{"formula": "WS2", "sg": "P63/mmc", "case": "Bi substituting for S, 1 in 16", "xc": "PBE+D3(BJ)", "energy of substitution [eV]": 3.02}